## C6Br4O6Ru2 (C2/m), +2.4% shear strain between [100] and [010]
rVV10 results
remark: doubtful
hole effective mass m_h* harmonically averaged over directions: 5.444 m0

## tetragonal Ti2GeSiO8 (No. 82), with the lattice vectors of Zr2GeSiO8
MS2 results
remark: doubtful
hole effective mass m_h* harmonically averaged over directions: 1.843 m0

## orthorhombic CS2 (carbon bisulfide) (No. 64)
LDA results
remark: doubtful: it relaxed to a cell whose proportions differ from the given one's by over 8%
hole effective mass m_h* harmonically averaged over directions: 0.976 m0

## orthorhombic B8P6SbAs (No. 38), -2.4% uniaxial deformation along [001]
PBEsol results
hole effective mass m_h* harmonically averaged over directions: 0.374 m0
strain energy E_s: 6.297 meV atom⁻¹
axial stress under uniaxial loading (tensile positive): -6.585 GPa